First-principles data

Formula	Space group	Case	Theory	Remark	Result	observed
SnIrTiLi	F-43m, No. 216	-	DD-PBE0	-	calculated E_g (direct) 1.818 eV	-
AlInNa2Se4	I-4, No. 82	-	N12-SX	-	calculated E_g (direct) 3.092 eV; direction-averaged hole mass m_h (harmonic mean) 0.655 m₀	-
NaLi3Au4Br8	R-3m	+2.4% biaxial strain in the (0001) plane	DFT (r2SCAN)	-	calculated E_g (direct) 3.157 eV	-
ZnScInO4	R3m, No. 160	-1% (0001) biaxial strain	WC	-	calculated E_g (direct) 1.886 eV	-
Mg2AsP7	P1, No. 1	-1% axial strain in the [001] direction	hybrid DFT (HSE06)	-	calculated E_g (direct) 1.217 eV; total energy per atom referenced to zero strain 0.764 meV atom⁻¹; uniaxial stress (tension positive) -1.205 GPa	-
Sr2Ge3O8	C2/m	-	MGGAC	-	calculated E_g (direct) 4.292 eV	-
Ga2B3N5	Cm, No. 8	-0.75% (010) biaxial strain	GW (G0W0 from r2SCAN)	-	calculated E_g (direct) 5.266 eV	-
RbPbI3	R-3c	-	DD-RSH-CAM	-	calculated E_g (direct) 2.885 eV	-
Cs2YBiS4	P2/m	-	vdW-DF3-opt2	-	calculated E_g (direct) 2.280 eV	-
C6H8I4Hg2N2	P-1	-	optB88-vdW	-	calculated E_g (direct) 2.348 eV	-
LaRbS2	P63/mmc, No. 194	with the lattice vectors of RbYbS2	DFT (PBEsol)	-	calculated E_g (direct) 2.039 eV	-
Li2Si3O7	Pbcm	-0.8% uniaxial strain along [100]	DFT (PBEsol)	-	calculated E_g (direct) 5.341 eV	-
GaIn3Sb4	I-42m, No. 121	+1% axial strain in the [110] direction	HSEsol	-	calculated E_g (direct) 0.162 eV	-
3R-InCuO2	-	shear strain of +1.12% between the [0001] and [11-20] directions	HLE17	-	calculated E_g (direct) 1.514 eV	-
CaF2	Fm-3m	+1% uniaxial strain along [111]	hybrid DFT (HSE06)	-	calculated E_g (direct) 9.582 eV; direction-averaged hole mass m_h (harmonic mean) 1.956 m₀; total energy per atom referenced to zero strain 0.360 meV atom⁻¹; uniaxial stress (tension positive) 0.834 GPa	unstrained CaF2 (fluorite, Fm-3m): smallest direct gap 11.7 eV (single crystal, Γ15-Γ1 interband transition, above exciton peak, reflection spectra)
Te2O2SeS	Pm, No. 6	-2% (001) biaxial strain	rev-vdW-DF2	doubtful: it relaxed to a cell whose proportions differ from the given one's by over 8%	calculated E_g (direct) 1.367 eV	-
Zn3SeTe2	C222, No. 21	-	PBE0	-	calculated E_g (direct) 1.844 eV	-
Pb2Zn2S3Te	Amm2	at 1 GPa	hybrid DFT (HSE06)	-	calculated E_g (direct) 1.767 eV	-
SnZnAg2S3Te	Cm, No. 8	shear strain of +1.5% between the [100] and [010] directions	hybrid DFT (HSE06)	-	calculated E_g (direct) 0.962 eV; total energy per atom referenced to zero strain 0.264 meV atom⁻¹; shear stress τ 0.136 GPa	-
TiZrAg2Y2S8	C2/m, No. 12	-	SCAN0	-	calculated E_g (direct) 2.024 eV	-
Sr2AsI	R-3m, No. 166	-	GLLB-SC	-	calculated E_g (direct) 3.400 eV	-
AuRb2Cs2Br2Cl	P2/m, No. 10	-	DD-RSH-CAM	-	calculated E_g (direct) 5.344 eV	-
CsSe3	P-1	+1.6% uniaxial strain along [001]	DFT (PBEsol)	-	calculated E_g (direct) 0.793 eV	-
MgCd3Te4	I-42m	-1.5% biaxial strain in the (110) plane	hybrid DFT (HSE06)	-	calculated E_g (direct) 1.920 eV; direction-averaged hole mass m_h (harmonic mean) 0.291 m₀; total energy per atom referenced to zero strain 3.445 meV atom⁻¹; avg. in-plane stress (+ = tension) -0.971 GPa	-